excess Y atom in non-crystalline AlN, charge +1, Fermi level at mid-gap, mean over cells' lowest sites
functional: PBEsol on r2SCAN geometries
remark: not checked against measurements; a learned potential made the glass
dissolution energy relative to bulk Y: -0.88 eV
dissolution energy with respect to a free Y atom: -5.49 eV

excess Fe atom in non-crystalline Si$_{3}$N$_{4}$, charge +1, Fermi level at mid-gap, mean over cells' lowest sites
functional: r²SCAN
remark: not checked against measurements; a learned potential made the glass; the guest binds to a flaw of the glass in some cells
dissolution energy relative to bulk Fe: 1.60 eV
dissolution energy with respect to a free Fe atom: -3.02 eV

moly disilicide (No. 139), Mo-site K, rich limits set by the pure elements or spontaneous vacancies, ignoring other compounds
functional: PBEsol on r2SCAN geometries
remark: not checked against measurements; may not be converged with the cell's size
heat of solution of bulk potassium at the Mo-rich limit: 8.42 eV
heat of solution of bulk potassium at the Si-rich limit: 6.62 eV

excess Y atom in non-crystalline Ti$_{42}$Si$_{8}$N$_{50}$, relaxed from the largest voids, mean over sites
functional: r²SCAN
remark: not checked against measurements; a learned potential made the glass; the glass settled further at some sites
dissolution energy relative to bulk Y: -1.60 eV